Computed values

When Pt3Sc2 [Fdd2] is calculated with r2SCAN, the unscreened free-electron (Drude) plasma energy is 2.63 eV, the minimum principal-axis bare plasma energy ħω_p,min is 2.51 eV, the lowest plasmon energy is 11.83 eV, the solar absorptivity of the opaque material is 43 %, the T_vis of a 10 nm film is 18 % and the bandwidth of hyperbolic dispersion is 0.00 eV.
We ran r2SCAN on Ru3Ce2Ge5 [Ibam] and found that its Ce 5d projected DOS at the Fermi level (states/eV per Ce atom) is 0.23, its Ce 4f projected DOS at the Fermi level (states/eV per Ce atom) is 1.62, its Ru 4d projected DOS at the Fermi level (states/eV per Ru atom) is 0.43, its Ge 4s projected DOS at the Fermi level (states/eV per Ge atom) is 0.013 and its Ge 4p projected DOS at the Fermi level (states/eV per Ge atom) is 0.17.
We ran r2SCAN on CoFeTa2 [Amm2] and found that its D(E_F) is 0.69 per eV per atom.
When Zn3Mg7 [C2/m] is calculated with r2SCAN, the D(E_F) is 0.34 per eV per atom.
We ran r2SCAN on BaCu3F9 [Amm2] and found that its n(Ba 5p) per atom summed over filled states is 6.0, its VBM-referenced center of mass of the occupied Ba 5p partial DOS is -12.23 eV, its n(Cu 3d) per atom summed over filled states is 8.9, its VBM-referenced center of mass of the occupied Cu 3d partial DOS is -3.01 eV, its n(F 2p) per atom summed over filled states is 5.7 and its VBM-referenced center of mass of the occupied F 2p partial DOS is -4.18 eV.
We ran r2SCAN on L12 Ag3Mg and found that its Ag 4d projected DOS at the Fermi level (states/eV per Ag atom) is 0.038.
We ran r2SCAN on Ni4ZrHf2Sb4 [I-42m] and found that its m_e* is 0.85 m_e.
We ran r2SCAN on GaAu2Sr [Pnma] and found that its bandwidth of hyperbolic dispersion is 0.00 eV and its mean ε2 over 800–2500 nm (interband only, no Drude term) is 42.
When MnK5H8 [Cmmm] is calculated with r2SCAN, the Bader partial charge averaged over K sites is 0.80 e, the Bader partial charge averaged over Mn sites is 0.97 e and the Bader partial charge averaged over H sites is -0.62 e.
We ran r2SCAN+rVV10 on Ta2AgF12 [P-1] and found that its bulk-to-shear modulus ratio is 2.25, its longitudinal sound velocity is 2.47 km s⁻¹, its v_t is 1.31 km s⁻¹, its Debye sound velocity v_D is 1.46 km s⁻¹, its θ_Debye is 181 K and its theoretical minimum κ_L is 0.49 W/(m K).
When PuBa3Te4 [Cmmm] is calculated with r2SCAN+rVV10, the minimum Pu–Te interatomic distance is 3.30 Å and the minimum Ba–Te interatomic distance is 3.43 Å.
We ran r2SCAN on Zn5Mo4 [I4/mmm] and found that its Bader partial charge averaged over Mo sites is 0.17 e and its Bader partial charge averaged over Zn sites is -0.14 e.
When Ag2Na3KSb2 [Pm] is calculated with r2SCAN+rVV10, the atomic volume is 27.8 Å³ per atom.
When RhPdAs [F-43m] is calculated with r2SCAN, the lightness (L*) is 73, the color coordinate a* is 9, the CIELAB b* (+ yellow, − blue) is 9 and the CIELAB chroma is 13.
We ran r2SCAN+rVV10 on MgFrI3 [P63/mmc] and found that its bulk-to-shear modulus ratio is 2.38, its longitudinal sound velocity is 2.15 km s⁻¹, its v_t is 1.12 km s⁻¹, its Debye sound velocity v_D is 1.25 km s⁻¹, its θ_Debye is 108 K and its theoretical minimum κ_L is 0.21 W/(m K).
We ran r2SCAN on Cu3SrS3 [P63/m] and found that its Sr 4d projected DOS at the Fermi level (states/eV per Sr atom) is 0.067, its Cu 3d projected DOS at the Fermi level (states/eV per Cu atom) is 0.38 and its S 3p projected DOS at the Fermi level (states/eV per S atom) is 0.36.
We ran r2SCAN on Zn2Eu2As3 [C2/m] and found that its ħω_p is 0.94 eV, its r.m.s. Fermi speed is 2.41 ×10⁵ m/s, its electrical resistivity times electron MFP is 144 ×10⁻¹⁶ Ω m², its minimum plasma frequency is 0.62 eV, its largest intraband plasma frequency is 1.24 eV and its ρ × λ (best axis) is 84.7 ×10⁻¹⁶ Ω m².
We ran r2SCAN+U+rVV10 shifted to the HSE06 gap on AgMnF4·4H2O [P21/m] and found that its n(589 nm) at 48° from the a axis is 1.54, its n (E ∥ b, λ = 589 nm) is 1.57 and its RI at 589 nm (34° from the c axis) is 1.65.
We ran r2SCAN on OsAsSe [P21/c] and found that its energy above the ground-state hull is 23 meV/atom, its cohesive energy (E_coh) is 4.80 eV/atom, its theoretical density is 10.68 g/cc and its formation energy E_f calculated with spin–orbit coupling (SOC) is -0.283 eV/atom. In experiments on it, the density is 10.77 g/cm³ (arsenopyrite type, 298 K, X-ray density).
When CeLa3O6 [R-3] is calculated with r2SCAN+U, the ΔE_f is -3.76 eV/atom.
We ran r2SCAN on Cu2SrTl2F7 [I4/mmm] and found that its minimum Cu–F interatomic distance is 2.02 Å, its minimum Sr–F interatomic distance is 2.67 Å and its minimum Tl–F interatomic distance is 2.70 Å.
We ran r2SCAN+U on PtFeO4 [Cmmm] and found that its n(Fe 3d) per atom summed over filled states is 5.6, its barycentre of the filled part of the Fe 3d band referenced to the Fermi energy is -6.14 eV, its n(Pt 5d) per atom summed over filled states is 7.4, its barycentre of the filled part of the Pt 5d band referenced to the Fermi energy is -4.53 eV, its n(O 2p) per atom summed over filled states is 4.9 and its barycentre of the filled part of the O 2p band referenced to the Fermi energy is -3.76 eV.
We ran r2SCAN+rVV10 on RhMgKCl6 [P312] and found that its n(K 3p) per atom summed over filled states is 6.0, its VBM-referenced center of mass of the occupied K 3p partial DOS is -12.12 eV, its n(Rh 4d) per atom summed over filled states is 7.6, its VBM-referenced center of mass of the occupied Rh 4d partial DOS is -1.95 eV, its n(Cl 3p) per atom summed over filled states is 5.5 and its VBM-referenced center of mass of the occupied Cl 3p partial DOS is -2.52 eV.
We ran r2SCAN on Nb2Ba2O7 [C2/m] and found that its density of states effective mass for electrons is 0.80 m_e, its effective density of states at the conduction band edge at 300 K is 1.8e+19 cm⁻³, its splitting between the lowest and second-lowest conduction bands is 0.14 eV, its m_h* is 3.7 m_e, its density of states effective mass of holes is 5.3 m_e and its valence band effective density of states N_v at 300 K is 3.1e+20 cm⁻³.